Ti2Te3 (space group R-3), +3% equibiaxial strain in (10-10) by r2SCAN → V/N 26.4 A^3/atom